Simulation summary

Calculations on AuPd4W (space group #47) with HSE12 yield a density of states within about 0.2 eV of the Fermi energy of 0.383 states/eV per atom. Calculations on the neutral N_i defect in CoMg (space group #227) (24-atom cell) with HSE12s yield a density of states within about 0.4 eV of the Fermi energy of 0.315 states/eV per atom, a spin polarization ratio near the Fermi energy of -20.01 % and a highest spin magnetic moment among all atomic sites of 2.157 μB. With r2SCAN meta-GGA, we obtain for the (001) surface of Ga2CdGeO6 (space group #15) (5.2 Å film) a theoretical bandgap of 2.20 eV. With DFT-LDA, we obtain for AlYI (space group #12) a density of states within about 0.4 eV of the Fermi energy of 0.360 states/eV per atom.